Computed values

[r2SCAN] Cr8FeS16Zn3 (space group R3m): electron density of states mass = 4.2 m_e, effective density of conduction states at 300 K = 2.2e+20 per cm³, distance to the next conduction band of its spin = 0.00 eV, distance to the conduction bottom of the other spin = 0.03 eV, hole mass = 4.4 m_e, hole density of states mass = 4.2 m_e
[r2SCAN+U] Co3O14P4Pb (space group P2_1/c): bulk over shear modulus = 2.12, longitudinal sound speed = 5.86 km/s, transverse sound speed = 3.15 km/s, mean sound speed = 3.52 km/s, Debye temperature = 461 K, minimum lattice thermal conductivity = 1.3 W/(m K)
[r2SCAN] PtIr5S8 (space group F-43m): mean Bader basin volume (Pt) = 22.2 Å³, mean Bader basin volume (Ir) = 16.5 Å³, mean Bader basin volume (S) = 16.9 Å³
[r2SCAN] FePd5Te (space group P4/mmm): largest spin moment within a sphere = 3.63 μB
[r2SCAN] LaCr4C4 (space group I4/m): log moment slope with log volume = 3.04, hydrostatic bulk modulus = 172 GPa
[r2SCAN] Ba2GeSi3Zn4 (space group P-4m2): reflectance (450 nm) = 55 %, reflectance (550 nm) = 49 %, reflectance (633 nm) = 46 %, reflectance (650 nm) = 45 %
[r2SCAN] AlIr2LaTi (space group I-4m2): field gradient Vzz (La) = 7.63 ×10²¹ V/m², field gradient's asymmetry (La) = 0.00, quadrupole coupling size (La) = 38.0 MHz, highest NQR line (La) = 8.15 MHz, field gradient Vzz (Ti) = 1.73 ×10²¹ V/m², field gradient's asymmetry (Ti) = 0.00
[r2SCAN shifted to the HSE06 gap] AcBa2KO4 (space group P2/m): onset of direct absorption at 1 per μm = 3.59 eV, calculated onset above band gap = 0.43 eV, onset of direct absorption at 10 per μm = 4.87 eV, direct absorption at 589 nm = 0.00 per μm, efficiency of an ideal solar cell 0.5 μm thick by direct absorption = 1.1 %